{"compound": "clean NiSi(010) surface (indexed in Pnma with b as the shortest axis)", "system": "Br atom (in Br3Si; bonded to Si, and to Ni of the surface) of reacted SiBr4 (split into Br3Si (on Ni and Si) and Br (on Si)), at a coverage of 0.89/nm²", "method": "PBEsol ΔSCF on r²SCAN+rVV10 geometries", "remark": "not checked against measurements; the thin slab distorts; the surface is metastable, as it has a lower form; other products may be lower", "core-level Br 3d5/2 binding-energy shift (relative to Br bonded to Si in gaseous SiBr4, after adding the adsorbate-free surface's work function) [eV]": -2.11}
{"compound": "Ru(0001), with a quarter layer of O in hcp hollows (2×2)", "system": "Br atom (bonded to 3 Ru of the surface) of adsorbed atomic Br, coverage 0.99 per nm²", "method": "r²SCAN ΔSCF on r²SCAN+rVV10 geometries", "remark": "not checked against measurements", "core-level Br 3d5/2 binding-energy shift (relative to Br bonded to H in gaseous HBr, after adding the adsorbate-free surface's work function) [eV]": -3.04, "initial-state part of the Br 3d5/2 shift (relative to Br bonded to H in gaseous HBr, after adding the adsorbate-free surface's work function) [eV]": 1.11, "final-state (screening) part of the Br 3d5/2 shift (relative to Br bonded to H in gaseous HBr, after adding the adsorbate-free surface's work function) [eV]": -4.15}
{"compound": "α-cristobalite SiO2(101) with 4.9 single silanols per nm²", "system": "Br atom (bonded to B; accepting an H bond from O; one of 3 alike) of intact adsorbed BBr3, coverage 0.61 per nm²", "method": "r²SCAN ΔSCF on r²SCAN+rVV10 geometries", "remark": "not checked against measurements", "core-level Br 3d5/2 binding-energy shift (relative to Br bonded to B in gaseous BBr3) [eV]": -1.68, "initial-state part of the Br 3d5/2 shift (relative to Br bonded to B in gaseous BBr3) [eV]": -0.95, "final-state (screening) part of the Br 3d5/2 shift (relative to Br bonded to B in gaseous BBr3) [eV]": -0.73}
{"compound": "monoclinic HfO2(-111) hydroxylated to 2.3 bridged and 2.3 terminal OH groups/nm²", "system": "Br atom (in Br3Hf; bonded to Hf, and to Hf of the surface; one of 2 alike) of reacted HfBr4 (split into Br3Hf (on Hf and O) and Br (on Hf)), at a coverage of 0.76/nm²", "method": "PBEsol ΔSCF on r²SCAN+rVV10 geometries", "remark": "not checked against measurements; other products may be lower", "core-level Br 3d5/2 binding-energy shift (relative to Br bonded to Hf in gaseous HfBr4) [eV]": -1.97}
{"compound": "bare, unpassivated (100) TiN", "system": "Br atom (bonded to Hf, and to Ti of the surface; one of 4 alike) of intact adsorbed HfBr4, at a coverage of 0.86/nm²", "method": "PBEsol ΔSCF on r²SCAN+rVV10 geometries", "remark": "not checked against measurements", "core-level Br 3d5/2 binding-energy shift (relative to Br bonded to Hf in gaseous HfBr4, after adding the adsorbate-free surface's work function) [eV]": -3.43}
{"compound": "bare, unpassivated (110) RuAl", "system": "Br atom (bonded to 2 Ru of the surface) of adsorbed atomic Br, at a coverage of 1.00/nm²", "method": "RPBE ΔSCF on r²SCAN+rVV10 geometries", "remark": "not checked against measurements", "core-level Br 3d5/2 binding-energy shift (relative to Br bonded to H in gaseous HBr, after adding the adsorbate-free surface's work function) [eV]": -3.81}
{"compound": "bare Cu(111)", "system": "Br atom (bonded to 3 Cu of the surface) of reacted BBr3 (split into BBr2 (on Cu) and Br (on Cu)), coverage 1.14 per nm²", "method": "PBEsol ΔSCF on r²SCAN+rVV10 geometries", "remark": "not checked against measurements; other products may be lower", "core-level Br 3d5/2 binding-energy shift (relative to Br bonded to B in gaseous BBr3, after adding the adsorbate-free surface's work function) [eV]": -3.03}
{"compound": "amorphous Al2O3 surface with OH at an areal density of 7.2 nm⁻²", "system": "Br atom (bonded to Ti; accepting an H bond from O; one of 2 alike) of intact adsorbed TiBr4, at a coverage of 0.90/nm²", "method": "HSE06 ΔSCF on r²SCAN+rVV10 geometries", "remark": "not checked against measurements; one small patch, and a learned potential made the glass; the surface is metastable, as it has a lower form; partly dissociated, with a bond stretched by over 18%; a bond of the surface opens", "core-level Br 3d5/2 binding-energy shift (relative to Br bonded to Ti in gaseous TiBr4) [eV]": -2.46}
{"compound": "Si(100)-(2×1) with one NH2 and one H coadsorbed on each dimer in a non-alternating arrangement along the row", "system": "Br atom (no bond to the surface; accepting 2 H bonds from N) of reacted HBr (split into Br (with no bond to the surface) and H (on N)), at a coverage of 0.85/nm²", "method": "HSE06 ΔSCF on r²SCAN+rVV10 geometries", "remark": "not checked against measurements; other products may be lower", "core-level Br 3d5/2 binding-energy shift (relative to Br bonded to H in gaseous HBr) [eV]": -5.94}
{"compound": "OH-terminated 4H-SiC(0001) (one OH per surface Si atom)", "system": "Br atom (bonded to Hf; accepting an H bond from O; one of 4 alike) of intact adsorbed HfBr4, at a coverage of 1.02/nm²", "method": "HSE06 ΔSCF on r²SCAN+rVV10 geometries", "remark": "not checked against measurements; an idealized termination", "core-level Br 3d5/2 binding-energy shift (relative to Br bonded to Hf in gaseous HfBr4) [eV]": -3.47}
{"compound": "clean Ge(100)-p(2×2) surface with asymmetric dimers", "system": "Br atom (bonded to Ge of the surface) of reacted HBr (split into Br (on Ge) and H (on Ge)), at a coverage of 0.78/nm²", "method": "PBEsol ΔSCF on r²SCAN+rVV10 geometries", "remark": "not checked against measurements; other products may be lower", "core-level Br 3d5/2 binding-energy shift (relative to Br bonded to H in gaseous HBr) [eV]": -3.94}
{"compound": "clean Rh(111)", "system": "Br atom (in BrSi; bonded to Si) of reacted SiBr4 (split into BrSi (on Rh) and 3 × Br (on Rh)), at a coverage of 1.01/nm²", "method": "r²SCAN ΔSCF on r²SCAN+rVV10 geometries", "remark": "not checked against measurements; other products may be lower", "core-level Br 3d5/2 binding-energy shift (relative to Br bonded to Si in gaseous SiBr4, after adding the adsorbate-free surface's work function) [eV]": -2.07, "initial-state part of the Br 3d5/2 shift (relative to Br bonded to Si in gaseous SiBr4, after adding the adsorbate-free surface's work function) [eV]": 0.17, "final-state (screening) part of the Br 3d5/2 shift (relative to Br bonded to Si in gaseous SiBr4, after adding the adsorbate-free surface's work function) [eV]": -2.24}
{"compound": "bare, unpassivated (10-10) AlN", "system": "Br atom (bonded to H, and to Al of the surface) of intact adsorbed HBr, at a coverage of 1.08/nm²", "method": "r²SCAN ΔSCF on r²SCAN+rVV10 geometries", "remark": "not checked against measurements; at best metastable, as a reacted form is lower", "core-level Br 3d5/2 binding-energy shift (relative to Br bonded to H in gaseous HBr) [eV]": -0.53, "initial-state part of the Br 3d5/2 shift (relative to Br bonded to H in gaseous HBr) [eV]": 1.55, "final-state (screening) part of the Br 3d5/2 shift (relative to Br bonded to H in gaseous HBr) [eV]": -2.08}
{"compound": "clean Co(0001)", "system": "Br atom (bonded to 3 Co of the surface) of reacted HBr (split into Br (on Co) and H (on Co)), at a coverage of 1.19/nm²", "method": "PBEsol ΔSCF on r²SCAN+rVV10 geometries", "remark": "not checked against measurements; other products may be lower", "core-level Br 3d5/2 binding-energy shift (relative to Br bonded to H in gaseous HBr, after adding the adsorbate-free surface's work function) [eV]": -3.17}